Simulation summary

According to rev-vdW-DF2, VPt3SSe7 in P3m1 has an electronic density of states near the Fermi level (within about 0.4 eV) of 0.387 states/eV per atom, a spin polarization P close to the Fermi level of 55.50 % and a maximum local spin moment of 1.520 Bohr magnetons.